Simulation summary

r2SCAN ΔSCF on r2SCAN+rVV10 geometries gives a surface Mg atom (bonded to 5 O, and to F of the adsorbate; 1.1 Å below the adsorbate-free surface's top heavy atom; one of 3 alike) beside reacted HF (split into F (on Mg) and H2O (with OH from the slab, with no bond to the surface)) on MgO(111) (hydroxylated, bridging OH: 13.1 nm⁻²) (θ = 1.09 nm⁻²) (remark: its lab check passed, but had no case like this; its calibration, in a metal, may not carry over; other products may be lower) a Mg 2p3/2 BE (vs. E_vac of the adsorbate-free surface, one-point calibration to experiment) of 51.81 eV.